AlNbO4 in Pbcn, (010) surface, 16.9 Å film | r2SCAN+D3(BJ) | CBM depth below vacuum: 3.98 eV
TiO2-II in Pbcn, (010) surface, 10.9 Å film | DFT (PBE) | CBM depth below vacuum: 4.46 eV [measured: TiO2 (rutile, P42/mnm): electron affinity 4 eV (single crystal, vacuum-reduced n-type, derived using Au work function 4.9 eV, Au Schottky barrier height)]
Cd2ZnTe3 in P3m1, (11-20) surface, 6.7 Å film | DFT (PBEsol) | CBM depth below vacuum: 3.68 eV
triclinic Zr3Se2S4 in P-1, freestanding sheet, 2 monolayers | r2SCAN+rVV10 | CBM depth below vacuum: 5.29 eV
BiSbSeTe2, sheet | r2SCAN meta-GGA | CBM depth below vacuum: 4.44 eV
AuCuI2 in P3m1, (11-20) surface, 8.9 Å film | DFT (PBE) | CBM depth below vacuum: 3.38 eV
tetragonal GeSc2Te4 (100) in I-4m2, 8.7 Å thick | DFT (PBE) | CBM depth below vacuum: 4.13 eV
monoclinic iron nickel silicide FeNiSi2 (001) in P21, 4.5 Å thick | DFT (PBE) (remark: doubtful) | CBM depth below vacuum: 4.81 eV
rock-salt YN in Fm-3m, (110) surface, 3.4 Å film | DFT (PBEsol) | CBM depth below vacuum: 1.86 eV
trigonal gallium aluminum nitride GaAlN2 (11-20) in P3m1, 9.4 Å thick | DFT-LDA | CBM depth below vacuum: 3.77 eV
InGaAlP3 in P3m1, (11-20) surface, 4.0 Å film | DFT (PBEsol) | CBM depth below vacuum: 3.79 eV
tetragonal Al5P2As3 (100) in I-4m2, 7.9 Å thick | HSE06 hybrid DFT | CBM depth below vacuum: 4.03 eV